First-principles data

According to r2SCAN+rVV10, CsCuZrBr6 (C2) has an energy of formation of -1.41 eV per atom. At the r2SCAN+rVV10 level, monoclinic K2SrPaS4 (P2/m) shows an energy of formation of -1.97 eV per atom.